Computed values

Formula & Space group & Functional & vF (rms) [10⁵ m/s] & Drude plasma frequency for E ∥ a [eV] & Drude plasma frequency for E ∥ b [eV] & ωp,c [eV] \\
\hline
HfGe & Cmcm & r2SCAN & 5.78 & 3.82 & 3.39 & 4.07 \\
BiGa2O6 & P42/mnm, No. 136 & r2SCAN & 1.09 & 1.37 & 1.37 & 0.68 \\